Calculated properties

Crystal; System; Method; Remark; E_TS relative to neutral DB + HCl(g) [eV]
Ge dangling bond with two Ge and one Si back-bond near the SiO₂/Si₀.₂₅Ge₀.₇₅(001) interface, the Si₀.₂₅Ge₀.₇₅ relaxed; 0.5 Å into the Si0.25Ge0.75 from interface 2, total charge 0, reaction: Ge• + HCl → Ge-Cl + H; LC-ωPBE; "one path at one site in one model; the released atom ends up bonded, not free; an end point may not be fully relaxed; more than one step, with one saddle converged; not checked against measurements"; 1.46